binary-encounter-Bethe (BEB) theory on G0W0 levels//ωB97X-D3(BJ) run on gaseous GaMe(NiPr2), name: (diisopropylamido)(methyl)gallium (remark: not checked against measurements) finished: total electron-impact ionization cross section at 8 eV = 0.135 Å², total electron-impact ionization cross section at 10 eV = 0.807 Å², total electron-impact ionization cross section at 12 eV = 1.64 Å², total electron-impact ionization cross section at 15 eV = 4.35 Å², total electron-impact ionization cross section at 20 eV = 10.4 Å², total electron-impact ionization cross section at 30 eV = 19.0 Å²
G0W0@ωB97X-D3(BJ)//ωB97X-D3(BJ) run on gaseous AlOF, name: fluorooxoaluminium (remark: not checked against measurements) finished: binding energy of occupied level 2 (counted from the highest, with levels of like energy grouped) = 11.8 eV, binding energy of occupied level 3 (counted from the highest, with levels of like energy grouped) = 16.9 eV, binding energy of occupied level 4 (counted from the highest, with levels of like energy grouped) = 18.3 eV, binding energy of occupied level 5 (counted from the highest, with levels of like energy grouped) = 27.1 eV, binding energy of occupied level 6 (counted from the highest, with levels of like energy grouped) = 37.9 eV
r²SCAN run on amorphous In-Ga oxide (In:Ga = 1:5), O atom (bonded to 3 Ga at 1.82 to 1.97 Å), defect-free, quenched sample 4 (remark: such values missed their lab check; a learned potential made the glass) finished: quadrupole coupling C_Q of ¹⁷O = 4.67 MHz, field-gradient asymmetry η = 0.22
RPBE//rev-vdW-DF2 run on reaction Rh(acac)(cod)* → Rh(cyclo[CH2CH2CHCHCH2CHCHCH])(acac)* + H* on Rh(211) precovered with 5.6 Al per nm², 1.78 nm² cell, acac: acetylacetonate, cod: 1,5-cyclooctadiene (remark: the clean surface was searched harder than the layer; it binds differently on the clean surface) finished: energy of the transition state less that on the clean surface, both relative to the gas = 1.06 eV